Simulation summary

CsCl-type OsAl, J ⟂ [001] within the (110) surface plane, single crystal, Fuchs-Sondheimer-type diffuse surfaces with p = 0; r2SCAN + a Boltzmann size-effect model (remark: not checked against measurements; its bulk resistivity comes from a calculation that missed its lab check); square-wire resistivity at 295 K and 5 nm linewidth 17.7 μΩ-cm; square-wire resistivity at 295 K and 10 nm linewidth 12.1 μΩ-cm; square-wire resistivity at 295 K and 20 nm linewidth 9.13 μΩ-cm
InGaZnO4 (P2/m), F on O's site next to Li on Zn's site, Ga and Zn ordered in rows, charge +1, spin 1/2, on the O site with 3 In and 1 Zn at a mean 2.12 Å, about Cs symmetry; r2SCAN on HSE06 geometries; total net spin on fluorine atoms 0.00 electrons; total net spin on gallium atoms -0.02 electrons; total net spin on indium atoms -0.01 electrons; total net spin on lithium atoms 0.00 electrons; total net spin on oxygen atoms 0.97 electrons; total net spin on zinc atoms 0.05 electrons
gas-phase reaction Ru(C2H5)Cp(CO)2 + SiF(OSiH3)3 → RuCpF(CO)2 + Si(OSiH3)3(CH2CH3), second reactant: a molecular model of a fluoride; surface modeled: silica; PBE0-D3(BJ)//ωB97X-D3(BJ) (remark: not checked against measurements; part of the path wasn't followed, so the barrier may be higher); H(TS) − H(separated reactants) at 298 K on the singlet (S = 0) surface 196.0 kJ mol⁻¹
reaction Sn(GeH₃)Cl₃⁺(g) → Sn(GeH₃)Cl₂(g) + Cl⁺(g); ωB97M-V//ωB97X-D3(BJ) (remark: not checked against measurements); ΔE of dissociation at 0 K 6.87 eV
In-Ga-Zn oxide (amorphous, 2:1:3 metal atomic ratio), Zn atom (bonded to 5 O; 2.94 Å from the defect) at interstitial H (charge +1; as a hydroxyl; nearest metals Zn at 2.5 Å, In at 2.7 Å, In at 2.7 Å, In at 2.7 Å and Zn at 2.9 Å); LAK on r2SCAN geometries (remark: such values missed their lab check; a learned potential made the glass; includes a lasting rearrangement of the glass); ⁶⁷Zn C_Q 14.2 MHz
gaseous vinyltrimethylsilane (SiMe3(vinyl)), C atom (bonded to H, C and Si), isolated molecule; RPBE ΔSCF on r2SCAN+rVV10 geometries; binding energy E_b of the carbon 1s level with respect to the vacuum level on a scale anchored to one measured peak 289.70 eV; C 1s XPS peak shift in binding energy, referenced to C with 4 bonded H neighbours in CH₄ vapour -1.14 eV
rutile cell of 8 TiO₂ formula units with 2 Ti replaced with Ga and 1 O atom removed, lowest-energy configuration found, (110) film under +2% biaxial strain, space group P1, ideal rutile axes with a ≤ b; PBEsol on r2SCAN+rVV10 geometries (remark: this method missed its lab check; for one orientation of the dopants); electronic contribution to the permittivity along a 5.75; high-frequency dielectric constant along b 5.97; optical dielectric constant along the c axis 6.88
gas-phase dissociative electron attachment e⁻ + MoCp(NH2)2 → MoCp(NH2) + NH2⁻; PBE0-D3(BJ)//ωB97X-D3(BJ) (remark: not checked against measurements; a ground state's spin is unsure); thermochemical threshold E_th(0 K) 2.59 eV
MoOClI⁺ formation from gas-phase MoO₂ClI (e⁻ + MoO₂ClI → MoOClI⁺ + O + 2e⁻); CCSD(T)//ωB97X-D3(BJ) (remark: not checked against measurements; some of this molecule's thresholds have a large triples correction); thermochemical threshold E_th(0 K) 14.97 eV
In-Ga-Zn oxide (amorphous, 5:1:3 metal atomic ratio), Ga atom (neighbours O at 1.82, 1.83, 1.84 and 1.88 Å; nearest metal Ga at 3.09 Å), defect-free, melt-quenched sample 1; LAK ΔSCF on r2SCAN geometries (remark: not checked against measurements; a learned potential made the glass); Ga 2p binding energy relative to the average for gallium in the defect-free film 0.33 eV
dissociative attachment process e + TiOCl → O + TiCl⁻ in the gas phase; CCSD(T)//ωB97X-D3(BJ) (remark: not checked against measurements; some of this molecule's thresholds have a large triples correction); thermochemical threshold E_th(0 K) 5.93 eV
additional iridium atom in the amorphous HfO₂ matrix, total charge 0, sample mean over the set of cells; HSE06 on r2SCAN geometries (remark: not checked against measurements; a learned potential made the glass; a lower path may be missing); E_m (10 Å, from lowest-energy site) 3.11 eV